vdW-DF-cx run on Zn6SeS2Te3 in P31m (remark: doubtful: it includes the strain energy of another functional's geometry) finished: energy relative to the composition-weighted average of Zn2SeTe and Zn2STe in their P3m1 forms = -1.504 meV/atom